Crystal & Space group & Functional & E_form [eV per atom] \\
\hline
SnSi₃C & Imm2, no. 44 & GGA-PBEsol & 0.38 \\
BaSr₂Zn & P4mm, no. 99 & PET-OMAD-S (machine-learned potential) & -0.07 \\